Simulation summary

MoReS4, freestanding sheet, strained +0.8% along both in-plane axes
functional: DFT (PBE)
work function: 4.44 eV